First-principles data

formula, system, functional, nearest-neighbour H–Rh spacing (minimum) [Å], q_Bader(H solute) [e], dilation normal to the GB plane relative to the clean GB [Å]
H in fcc Rh (at the Σ7 (321)[-111] STGB), "interstitial, 1.23 solute atoms per nm²", r2SCAN, 1.79, -0.10, 0.02